Simulation summary

According to RPBE//rev-vdW-DF2, the reaction SiH2I2* → SiHI2* + H* on Si-terminated tetragonal MoSi2(112) precovered with 4.0 PF3 per nm² (1.24 nm² cell) (remark: the surface itself rearranges; the layer rearranges into a lower form than its reference; an adsorbed state may be short-lived; the layer has a lower arrangement that the search missed; the search may have missed a lower arrangement of the layer; only an estimate, as no saddle converged) has a reverse activation barrier from the separately adsorbed products of 1.89 eV. According to PBEsol, Pd$_{2}$Si (palladium silicide) (space group P$\bar{6}$2m) (Fe$_{2}$P-type phase, stretched in the [0001] direction under uniaxial stress conditions) (remark: the same calculation in r2SCAN missed its lab check; in r2SCAN an instability sets in before the peak) has a theoretical tensile strength, taken at the first true-stress peak of 26.9 GPa.